formula; case; functional; remark; result
Al₂O₃ on In₃GaZn₂O₈ (both amorphous); "O vacancy (charge +2; 5.2 Å into the amorphous In3GaZn2O8 from the interface; nearest its centre are Zn at 1.7 Å, O at 1.8 Å and Zn at 2.1 Å) in a stack"; PBEsol on HSE06 geometries; "atoms' shifts narrowly missed their lab check; one small model of the interface; includes a wider rearrangement of the stack"; "initial-state In 3d binding-energy shift caused by the defect (one atom 2.6 Å from the defect's centre, the higher in value of 2 sorts there) 0.75 eV; initial-state O 1s binding-energy shift caused by the defect (one atom 2.9 Å from the defect's centre) 0.47 eV; initial-state O 1s binding-energy shift caused by the defect (one atom 3.0 Å from the defect's centre, the lower in value of 2 sorts there) 0.31 eV; initial-state O 1s binding-energy shift caused by the defect (one atom 3.0 Å from the defect's centre, the higher in value of 2 sorts there) 0.73 eV; initial-state Zn 2p binding-energy shift caused by the defect (one atom 3.1 Å from the defect's centre) 0.26 eV; initial-state O 1s binding-energy shift caused by the defect (one atom 3.2 Å from the defect's centre, the lower in value of 2 sorts there) 0.20 eV"
Al₂O₃ on indium-terminated (001) InP; "In dangling bond (backed by two P and one O) (charge 0; spin moment 1 μB; 0.4 Å into the InP from the interface; nearest its centre are In at 0.0 Å, O at 2.2 Å and P at 2.6 Å) in a stack"; PBEsol on HSE06 geometries; "atoms' shifts narrowly missed their lab check; one small model of the interface"; "initial-state In 3d binding-energy shift caused by the defect (one atom 0.0 Å from the defect's centre) 0.07 eV; initial-state O 1s binding-energy shift caused by the defect (one atom 2.2 Å from the defect's centre) -0.04 eV; initial-state P 2p binding-energy shift caused by the defect (one atom 2.6 Å from the defect's centre) 0.01 eV; initial-state P 2p binding-energy shift caused by the defect (one atom 2.7 Å from the defect's centre) 0.04 eV; initial-state Al 2p binding-energy shift caused by the defect (one atom 3.3 Å from the defect's centre) 0.00 eV; initial-state O 1s binding-energy shift caused by the defect (one atom 3.4 Å from the defect's centre) 0.14 eV"
Al₂O₃ on InGaZnO₄ (both amorphous); "O vacancy with added S (charge +2; 1.6 Å into the amorphous InGaZnO4 from the interface; nearest its centre are S at 0.0 Å, O at 1.7 Å and Ga at 2.3 Å) in a stack"; PBEsol on HSE06 geometries; "atoms' shifts narrowly missed their lab check; one small model of the interface"; "initial-state In 3d binding-energy shift caused by the defect (one atom 3.1 Å from the defect's centre) 0.45 eV; initial-state O 1s binding-energy shift caused by the defect (one atom 3.1 Å from the defect's centre, the 3rd highest in value of 3 sorts there) 0.34 eV; initial-state O 1s binding-energy shift caused by the defect (one atom 3.1 Å from the defect's centre, the 2nd highest in value of 3 sorts there) 0.55 eV; initial-state O 1s binding-energy shift caused by the defect (one atom 3.1 Å from the defect's centre, the highest in value of 3 sorts there) 0.78 eV; initial-state Al 2p binding-energy shift caused by the defect (one atom 3.1 Å from the defect's centre) 1.13 eV; initial-state O 1s binding-energy shift caused by the defect (one atom 3.2 Å from the defect's centre, the lower in value of 2 sorts there) 0.42 eV"